Simulation summary

Crystal & Space group & System & Theory & Result \\
\hline
Li-Mn-Sn compound Li$_3$Mn$_3$Sn$_2$ & P-3m1 & - & r2SCAN+DMFT at 600 K with a fixed double counting & sensitivity of the electrical resistivity to a factor-of-ten decrease in the assumed scattering rate 1 %; S²σ (paramagnetic, DMFT, T = 600 K) 0.5 μW/(cm K²); paramagnetic DMFT electronic thermal conductivity at 600 K 5.9 W/(m K) \\
Mn$_3$Fe$_2$As$_2$S & I4/mmm & double counting: fixed, bands: r2scan, kelvin: 600 & r2SCAN+DMFT at 600 K with a fixed double counting & sensitivity of the electrical resistivity to a factor-of-ten decrease in the assumed scattering rate 2 %; S²σ (paramagnetic, DMFT, T = 600 K) 1.1 μW/(cm K²); paramagnetic DMFT electronic thermal conductivity at 600 K 5.2 W/(m K) \\
Zr$_7$MnCo$_{12}$CuSn$_7$ & F-43m & double counting: fixed, bands: r2scan, kelvin: 600 & r2SCAN+DMFT at 600 K with a fixed double counting & sensitivity of the electrical resistivity to a factor-of-ten decrease in the assumed scattering rate 5 %; S²σ (paramagnetic, DMFT, T = 600 K) 9.8 μW/(cm K²); paramagnetic DMFT electronic thermal conductivity at 600 K 2.1 W/(m K) \\
Fe-Sn compound Fe$_8$Sn & R-3 & double counting: fixed, bands: r2scan, kelvin: 600 & r2SCAN+DMFT at 600 K with a fixed double counting & sensitivity of the electrical resistivity to a factor-of-ten decrease in the assumed scattering rate 4 %; S²σ (paramagnetic, DMFT, T = 600 K) 0.0 μW/(cm K²); paramagnetic DMFT electronic thermal conductivity at 600 K 12.1 W/(m K) \\
Fe$_3$Co$_2$NiSi$_2$ (iron cobalt nickel silicide) & P-4m2 & double counting: fixed, bands: pbesol, kelvin: 600 & PBEsol+DMFT at 600 K with a fixed double counting & sensitivity of the electrical resistivity to a factor-of-ten decrease in the assumed scattering rate 5 %; S²σ (paramagnetic, DMFT, T = 600 K) 4.3 μW/(cm K²); paramagnetic DMFT electronic thermal conductivity at 600 K 10.0 W/(m K) \\
Fe$_6$Si$_6$H & P2$_1$ & double counting: fixed, bands: r2scan, kelvin: 600 & r2SCAN+DMFT at 600 K with a fixed double counting & sensitivity of the electrical resistivity to a factor-of-ten decrease in the assumed scattering rate 41 %; paramagnetic DMFT electronic thermal conductivity at 600 K 2.5 W/(m K) \\
L10 CoNi & - & double counting: fixed, bands: r2scan, kelvin: 600 & r2SCAN+DMFT at 600 K with a fixed double counting & sensitivity of the electrical resistivity to a factor-of-ten decrease in the assumed scattering rate 39 %; paramagnetic DMFT electronic thermal conductivity at 600 K 46.9 W/(m K) \\
Co-Pt compound CoPt$_3$ & Pm-3m & j: 1.2, double counting: fixed, bands: r2scan, kelvin: 600 & r2SCAN+DMFT at 600 K with J = 1.2 eV and a fixed double counting & sensitivity of the electrical resistivity to a factor-of-ten decrease in the assumed scattering rate 63 % \\
LiNi$_8$O$_9$ (lithium nickel oxide) & R-3 & double counting: following, bands: r2scan, kelvin: 600 & r2SCAN+DMFT at 600 K & sensitivity of the electrical resistivity to a factor-of-ten decrease in the assumed scattering rate 7 %; S²σ (paramagnetic, DMFT, T = 600 K) 10.6 μW/(cm K²); paramagnetic DMFT electronic thermal conductivity at 600 K 1.9 W/(m K) \\
Rh$_2$VO$_6$ (rhodium vanadium oxide) & P4$_2$/mnm & double counting: following, bands: r2scan, kelvin: 600 & r2SCAN+DMFT at 600 K & sensitivity of the electrical resistivity to a factor-of-ten decrease in the assumed scattering rate 63 % \\
Nb-Co-Sn compound Nb$_2$Co$_3$Sn$_2$ & R3m & double counting: fixed, bands: r2scan, kelvin: 600 & r2SCAN+DMFT at 600 K with a fixed double counting & sensitivity of the electrical resistivity to a factor-of-ten decrease in the assumed scattering rate 36 %; paramagnetic DMFT electronic thermal conductivity at 600 K 4.4 W/(m K) \\
Ruddlesden-Popper Ba$_2$RuO$_4$ & - & - & r2SCAN+DMFT at 600 K & sensitivity of the electrical resistivity to a factor-of-ten decrease in the assumed scattering rate 31 %; paramagnetic DMFT electronic thermal conductivity at 600 K 3.7 W/(m K) \\
Dy-Mn-Ni compound DyMnNi$_4$ & F-43m & double counting: fixed, bands: r2scan, kelvin: 600 & r2SCAN+DMFT at 600 K with a fixed double counting & sensitivity of the electrical resistivity to a factor-of-ten decrease in the assumed scattering rate 56 % \\
Fe$_2$VGe (iron vanadium germanide) & Fm-3m & double counting: fixed, bands: r2scan, kelvin: 600 & r2SCAN+DMFT at 600 K with a fixed double counting & sensitivity of the electrical resistivity to a factor-of-ten decrease in the assumed scattering rate 44 %; paramagnetic DMFT electronic thermal conductivity at 600 K 5.6 W/(m K) \\